Calculated properties

Compound  Functional  Remark  Maximum possible log10 k∞ at 200 °C, k∞ in s⁻¹  Maximum possible log10 k∞ at 300 °C, k∞ in s⁻¹  Maximum possible log10 k∞ at 400 °C, k∞ in s⁻¹
gas-phase reaction Cr(CO)5(PF3) → Cr(CO)4(PF3) + CO  a collision-limit estimate on PBE0-D3(BJ)  not checked against measurements  -2.5  1.2  3.8